Calculated properties

Task: estimate the PBEsol on HSE06 geometries result for a Si dangling bond (backed by three Si, a centre of the Pb family) with B in place of the Si (charge 0; 1.2 Å into the Si from the interface; nearest its centre are B at 0.0 Å, Si at 2.0 Å and Si at 2.0 Å) in a stack of SiO2 on Si(001) (model 3) (remark: atoms' shifts narrowly missed their lab check; one small model of the interface).
Answer: defect-induced Si 2p BE shift in the initial-state approximation (one atom, 3.8 Å from the defect center) 0.02 eV, defect-induced initial-state Si 2p binding-energy shift for one atom 3.9 Å from the defect center (lower-valued of 2 site types at that distance) -0.05 eV, initial-state Si 2p core-level shift (CLS) in binding energy due to the defect for a single atom at 3.9 Å from its centre (higher in value of 2 inequivalent sites there) 0.01 eV, defect-induced O 1s BE shift in the initial-state approximation (one atom, 4.0 Å from the defect center) -0.05 eV, defect-induced Si 2p BE shift in the initial-state approximation (one atom, 4.1 Å from the defect center) -0.02 eV and defect-induced O 1s BE shift in the initial-state approximation (one atom, 4.1 Å from the defect center) 0.00 eV

Q: What does PBEsol on HSE06 geometries give for a Si vacancy (charge +2; 6.4 Å into the 4H-SiC from the interface at the C face (000-1) of 4H-SiC; nearest its centre are C at 0.5 Å, C at 1.6 Å and C at 1.6 Å) in a stack of SiO2/4H-SiC stack with (0001) and (000-1) interfaces (remark: atoms' shifts narrowly missed their lab check; one small model of the interface; atoms move off their sites)?
A: The change in Si 2p binding energy on introducing the defect (initial-state model, 3-atom average for the lower-valued of 2 kinds of site 3.1 Å from the defect centre) is 0.90 eV, the average initial-state Si 2p BE shift due to the defect for the 2 atoms in the higher-valued of 2 groups 3.1 Å from its center is 1.27 eV and the defect-induced Si 2p BE shift in the initial-state approximation (one atom, 3.2 Å from the defect center) is 1.29 eV.